Calculated properties

With PBEsol, we obtain for the complex formed by the beryllium vacancy and a gallium substitutional on beryllium in wurtzite beryllium oxide (at the energy minimum of the migration path) (remark: a rival form or path lies close; not checked against measurements) a relaxation volume of the defect with charge -1, electron chemical potential at the VBM of 10.4 Å3 and a charge-state -1 relaxation volume, Fermi level pinned to the conduction band edge of 2.7 Å3.